DFT results

* clean Ru(0001), reaction Ru(EtCp)2 → C14H17Ru* + H* (by C-H scission; Ru(EtCp)2 = bis(ethylcyclopentadienyl)ruthenium) at a full inhibitor layer of diethyl disulfide (bound by Et2S2 → 2 C2H5S*; 2.5 per nm²), 1.57 nm² cell: r²SCAN+rVV10 (remark: an unconfirmed saddle; the inhibitors move aside, over an unknown barrier) Bader charge of the reacting Ru atom at the transition state 0.12 e, Bader charge of the reacting C atom at the transition state -0.16 e, Bader charge of the reacting H atom at the transition state -0.05 e